{"formula": "pseudomorphic Au film on Ag(100)", "xc": "r2SCAN+rVV10", "biaxial misfit strain (positive if stretched) (against its own fcc (100)) [%]": -0.6}
{"formula": "pseudomorphic Al film on Pt(100)", "xc": "r2SCAN+rVV10", "biaxial misfit strain (positive if stretched) (against its own fcc (100)) [%]": -1.6}
{"formula": "pseudomorphic Zr/ML-WS₂, where ML denotes a single layer of WS₂", "xc": "r2SCAN+rVV10", "biaxial misfit strain (positive if stretched) (against its own hcp (0001)) [%]": -2.0}
{"formula": "pseudomorphic Ni on Pd(110)", "xc": "r2SCAN+rVV10", "biaxial misfit strain (positive if stretched) (against its own fcc (110)) [%]": 12.2}
{"formula": "pseudomorphic Ni film on Zn(0001)", "xc": "r2SCAN+rVV10", "biaxial misfit strain (positive if stretched) (against its own fcc (111)) [%]": 5.9}
{"formula": "pseudomorphic Ag film on Rh(110)", "xc": "r2SCAN+rVV10", "biaxial misfit strain (positive if stretched) (against its own fcc (110)) [%]": -7.1}
{"formula": "pseudomorphic Nb on Pt(110)", "xc": "r2SCAN+rVV10", "biaxial misfit strain (positive if stretched) (against fcc (110) at the same volume per atom) [%]": -5.4}
{"formula": "pseudomorphic Cu film on Al(111)", "xc": "r2SCAN+rVV10", "biaxial misfit strain (positive if stretched) (against its own fcc (111)) [%]": 12.0}
{"formula": "pseudomorphic V film on Nb(110)", "xc": "r2SCAN+rVV10", "biaxial misfit strain (positive if stretched) (against its own bcc (110)) [%]": 10.7}
{"formula": "magnesium film strained to the in-plane lattice constant of bare TiN(100)", "xc": "r2SCAN+rVV10", "biaxial misfit strain (positive if stretched) (against fcc (100) at the same volume per atom) [%]": -5.7}
{"formula": "pseudomorphic Ta on Ir(100)", "xc": "r2SCAN+rVV10", "biaxial misfit strain (positive if stretched) (against its own bcc (100)) [%]": -17.7, "biaxial misfit strain (positive if stretched) (against fcc (100) at the same volume per atom) [%]": -7.6}
{"formula": "pseudomorphic Ni film on Ir(111)", "xc": "r2SCAN+rVV10", "biaxial misfit strain (positive if stretched) (against its own fcc (111)) [%]": 10.6}